DFT results

Calculations on Br on O's site in α-quartz SiO2 (P3221) (net spin 1 μB at charge 0 and 0 μB at charge -1) with hybrid DFT (HSE06) (remark: from an extrapolated curve; such barriers missed their lab check, and real ones can be far lower) yield a classical h⁺ capture barrier (CCD curve crossing, q_initial = -1) of 2.40 eV. Calculations on the etch step HCl(g) → Cl (on 1 Zr) + H (on 1 O) (HCl splitting its H-Cl bond, starting over Zr and O) on hydroxylated monoclinic ZrO2(-111), with 4.5 bridging OH per nm² (1.33 nm² cell) with r²SCAN+rVV10 yield an energy of the highest occupied state of the initial slab, referenced to vacuum of -6.52 eV, an E_LUMO (slab, before reaction, vs. vacuum) of -2.10 eV and a change in outward dipole moment per cell from the initial surface to the adsorbed products of -0.35 e Å. Calculations on the gas-phase reaction Ru(C2H5)Cp(CO)2 + HOSiH2OSiH2OH → Ru(OSiH2OSiH2OH)Cp(CO)2 + C2H6 (second reactant: a molecular model of a pair of neighbouring silanols; surface modeled: silica) with ωB97X-D3(BJ) yield an entropy of reaction at 298 K and 1 bar of -53.8 J/(mol K) and a ΣZPE(products) − ΣZPE(reactants) of 1.7 kJ/mol. With HISS, we obtain for N on Al's site in wurtzite AlN (P63mc) (net spin 0 μB at charge +2 and 1 μB at charge +1) (remark: a lower electronic state was found; such values missed their lab check) a structural relaxation energy of the q = +2 state from the atomic positions of the q = +1 state of 1.34 eV, a SHR in charge state +2, from the geometry of charge state +1 of 18, a ħω_eff, charge state q = +2, along the +2/+1 configuration coordinate of 71 meV, a structural relaxation energy of the q = +1 state from the atomic positions of the q = +2 state of 3.14 eV, a SHR in charge state +1, from the geometry of charge state +2 of 71 and a ħω_eff, charge state q = +1, along the +2/+1 configuration coordinate of 42 meV. With RPBE//PBE0-D3(BJ), we obtain for the gas-phase reaction NbCl4 → NbCl3 + Cl (remark: not checked against measurements) a ΔH_298K of reaction of 390.4 kJ/mol. Calculations on the gas-phase reaction Ru(CO)5 → Ru(CO)4 + CO with a collision-limit estimate on CCSD(T)//PBE0-D3(BJ) with Lindemann falloff (remark: not checked against measurements) yield a log10 of the upper limit to the rate constant in s⁻¹ at 300 °C in 100 Pa of N2 of 5.1. Calculations on decohesion at a (111) layer of manganese atoms substituting for copper in copper (Fm-3m, no. 225) (1 Mn per 4 primitive in-plane unit cells (planar density 4.52 × 10¹⁴ cm⁻²), electrically neutral cell, fracture plane between layers initially 2.06 Å apart) with DFT (r2SCAN) (remark: not checked against measurements) yield a change in rigid work of separation per Mn atom relative to the pure crystal of -0.13 eV, a maximum traction under rigid separation of 21.6 GPa and a relative change in maximum cleavage stress compared with the pristine crystal of -3.1 %. Calculations on the reaction C5H7O2* + H2 → Hacac + H* at a full inhibitor layer of acetylacetone (enol) (bound by Hacac + OH* → C5H7O2* + H2O; 2.8 per nm²) on Cu2O(100) with 5.6 bridging OH/nm² (model of native copper oxide) (1.43 nm² supercell) with r²SCAN+rVV10 yield a ΔZPE‡ relative to the separated reactants of 0.09 eV. With RPA@PBEsol//r²SCAN+rVV10, we obtain for acetic acid adsorbed on bare monoclinic HfO2(001) (adsorbed as the whole molecule, 0.95 per square nanometre) (remark: not checked against measurements; the surface is metastable, as it has a lower form; at best metastable, as a reacted form is lower in r2SCAN+rVV10; a bond of the surface opens) an adsorption energy E_ads (negative = exothermic) of -2.75 eV. With CCSD(T)//ωB97X-D3(BJ), we obtain for gaseous Zn(GeH3)Cl (name: chloro(germyl)zinc) (remark: not checked against measurements) an IE_v of 10.41 eV, an adiabatic ionization energy of 9.77 eV, an adiabatic electron affinity Eea of 0.65 eV and a first VDE of the corresponding monoanion of 1.70 eV. With r²SCAN on r²SCAN+rVV10 geometries, we obtain for a C atom (bonded to 3 H and C; one of 4 alike) of intact adsorbed SiH3(NiPr2) on bare Mo(110) (coverage 0.89 per nm²) (remark: at best metastable, as a reacted form is lower) a Bader charge on C in the ground state of 0.01 e, a Bader charge of C with the core hole (hole charge included) of -1.10 e, a ΔN_Bader of the adsorbate (core-hole state minus ground state, overestimates charge transfer) of 0.52 and a range of initial-state C 1s core-level shifts among like atoms (max − min) of 0.34 eV. With hybrid DFT (HSE06), we obtain for L12 ScPd3 (Pm-3m) (r2SCAN structure) a ρ₀λ product (constant mean free path approximation) of 14.9 ×10⁻¹⁶ Ω m².